ordered Si0.5Ge0.5 (R-3m), -2% uniaxial deformation along [11-20] by GFN1-xTB (tight binding) => lowest zone-center optical phonon frequency (negative if imaginary) 63.27 cm^-1
LaCeBr6 (P-6), -1.5% uniaxial deformation along [0001] by PBE (remark: doubtful) => strain-induced change in total energy 0.479 meV per atom
CaMgCuS3 (P-6) by WC (remark: doubtful) => density of states within about 0.4 eV of the Fermi energy 0.509 states/eV per atom
ordered W0.75Mo0.25Te2 (Pm), +3.38% shear deformation between [001] and [100] by rev-vdW-DF2 => density of states within about 0.4 eV of the Fermi energy 0.314 states/eV per atom
YScAl2O6 (P-3m1) by PBEsol (remark: without LO-TO splitting) => ω_max(Γ) 814 cm^-1
ScYN2 (C2/m) by PET-OMAD-S (machine-learned potential) => isotropic shear modulus μ (Hill approximation) 134.0 GPa, isotropic Young's modulus in the Voigt–Reuss–Hill (VRH) scheme 319.6 GPa
Cu3Mg2CdSb4 (P-42m) by PET-OMat-S (machine-learned potential) => volume 25 Å3/atom
BiSbS3, sheet by PBE (remark: doubtful) => electron affinity (EA) 5.3 eV
ordered PtGe0.5Si0.5 (Pmn2_1), under biaxial strain of +2% in the (010) plane, other dimensions fixed by r2SCAN+SOC => D(E_F) 0.235 states/eV per atom
Pt3Fe (Pm-3m), in the unit cell of Ni3Fe by PBE => elastic stiffness constant C12 696.3 GPa, elastic stiffness constant C44 374.5 GPa, highest spin magnetic moment among all atomic sites 2.408 μ_B, Hill-averaged Poisson ratio 0.350, aggregate compressional wave velocity V_P 6.973 km/s, isotropic aggregate V_S 3.352 km/s [experimental value: unstrained Pt3Fe (Cu3Au type, Pm-3m): ordered moment = 3.3 μB (for Fe, atomically ordered, neutron diffraction)]
InGa3N3As (P3m1) by GFN1-xTB (tight binding) => lowest zone-center optical phonon frequency (negative if imaginary) 42.04 cm^-1
YAlO3 (Pnma) by PBE => computed VBM–CBM gap 5.7 eV